First-principles data

| formula | case | method | remark | result |
|---|---|---|---|---|
| Ir(100) with an adlayer of F atoms | 1.19 nm² cell | rev-vdW-DF2 | - | electron work function at a surface coverage of 0.8 nm⁻² 5.92 eV; layer-averaged Bader charge of the adsorbates at a surface density of 0.8 nm⁻² -0.59 e; electron work function at a surface coverage of 2.5 nm⁻² 6.09 eV; layer-averaged Bader charge of the adsorbates at a surface density of 2.5 nm⁻² -0.57 e; electron work function at a surface coverage of 5.0 nm⁻² 6.31 eV; layer-averaged Bader charge of the adsorbates at a surface density of 5.0 nm⁻² -0.56 e |
| initially bare Rh(111), after adsorbing 1.3 O per nm² | 0.75 nm² cell | r2SCAN+rVV10 | its electronic state is in doubt; r2SCAN+rVV10's magnetism here may be an artefact; this method missed its lab check on level shifts | φ 5.42 eV; ΔΦ relative to the unmodified surface 0.18 eV |